Simulation summary

c-Si, C_i–Au_Si center, net spin moment: 2 μB for charge +1, 1 μB for charge 0 by HISS (remark: the same atoms are lower as another defect; the spin is unsure; such values missed their lab check) -> relaxation energy (charge +1, from the geometry of charge 0) 0.13 eV, Huang Rhys factor (charge +1, from the geometry of charge 0) 10, effective phonon energy (charge +1, along the +1/0 configuration coordinate) 13 meV, relaxation energy (charge 0, from the geometry of charge +1) 0.11 eV, Huang Rhys factor (charge 0, from the geometry of charge +1) 6.0, effective phonon energy (charge 0, along the +1/0 configuration coordinate) 19 meV
α-Al2O3 (R-3c), Zn on Al's site next to interstitial H, net spin 0 μB at charge 0 and 1 μB at charge -1, in a metastable form at charge -1 by DD-r²SCAN (remark: one charge is never the lowest (negative U); such values missed their lab check) -> relaxation energy (charge 0, from the geometry of charge -1) 4.96 eV